Calculated properties

- strontium disilicide (SrSi2) (P-3m1): DFT (r2SCAN) resistivity times mean free path, ρλ (mean over directions) 40.13 10⁻¹⁶ Ω m², resistivity times mean free path, ρλ (in the basal plane) 35.05 10⁻¹⁶ Ω m², resistivity times mean free path, ρλ (along c) 56.50 10⁻¹⁶ Ω m², Poisson's ratio (Hill average) 0.234, longitudinal speed of sound in a polycrystal 5.744 km/s, transverse speed of sound in a polycrystal 3.386 km/s
- AlBaSi (P-6m2): DFT-PBEsol resistivity times mean free path, ρλ (mean over directions) 20.37 10⁻¹⁶ Ω m², resistivity times mean free path, ρλ (in the basal plane) 16.27 10⁻¹⁶ Ω m², resistivity times mean free path, ρλ (along c) 41.02 10⁻¹⁶ Ω m², Poisson's ratio (Hill average) 0.198, longitudinal speed of sound in a polycrystal 5.117 km/s, transverse speed of sound in a polycrystal 3.140 km/s